RPBE predicts that Mn at the Σ7 (111) twist grain boundary in fcc Cu (one solute atom per 1.16 nm²) (remark: only its sign in r2SCAN was checked against measurements) has an effect of solute on work of separation, per solute atom, Rice-Wang (positive = cohesion-enhancing, negative = embrittling), ground-state solute site on either fracture surface of 0.09 eV.